DFT results

1. amorphous hydrogenated silicon carbonitride (a-SiCN:H) containing 21 at.% hydrogen (Si46N32C26H28 model), reaction Si-H + HBr → Si-Br + H2 of one molecule with one Si-H bond, single 1.5 Å bond chosen as typical, d(Si–H) = 1.50 Å and d(Si–C) = 1.82, 1.84, 1.88 Å at the attacked Si, leaving H coordinated to 1 Si: r²SCAN+rVV10 (remark: the glass is a bond-switching model; this glass's gap and easiest reactions may be those of defects) ZPE correction to the reaction energy (relative to the free gas and the empty glass, by-product removed to the gas phase) -0.09 eV